Computed values

compound & symmetry & method & mean electron mass [m_e] \\
\hline
F$_{5}$GaPb & I4/m & DFT-r2SCAN & 0.78 \\
C$_{20}$H$_{18}$N$_{4}$O$_{4}$ & P-1 & r2SCAN+rVV10 & 1.70 \\
I$_{7}$Ta$_{3}$Te & P6$_{3}$mc & r2SCAN+rVV10 & 1.20 \\
ORb$_{2}$Se$_{2}$Si & C2/m & r2SCAN+rVV10 & 0.35 \\
Cr$_{2}$NaO$_{8}$Pa & I-4m2 & DFT-r2SCAN & 3.20 \\
BiMgMnO$_{6}$ & P-1 & DFT-r2SCAN & 1.80 \\
B$_{3}$Fe$_{2}$Li$_{3}$MnO$_{9}$ & P1 & r2SCAN+U & 0.66 \\
CaK$_{2}$O$_{7}$P$_{2}$ & P2$_{1}$/c & DFT-r2SCAN & 0.55 \\
Sr2CdI6 & P-31m & r2SCAN+rVV10 & 0.53 \\
Cl$_{6}$NaPtRb & P312 & r2SCAN+rVV10 & 6.70 \\
Mn$_{2}$O$_{6}$Pu & Pnnm & r2SCAN+U & 0.78 \\
AlF$_{6}$Pu & Fm-3m & DFT-r2SCAN & 42.00 \\
SSe$_{2}$ & P1 & r2SCAN+rVV10 & 0.43 \\
CuSm₃SiS₇ & P6₃ & DFT-r2SCAN & 0.83 \\
Br$_{2}$Cl$_{4}$K$_{2}$Th & I4/mmm & r2SCAN+rVV10 & 9.00 \\
AgNb$_{2}$PS$_{10}$ & C2/c & r2SCAN+rVV10 & 1.40 \\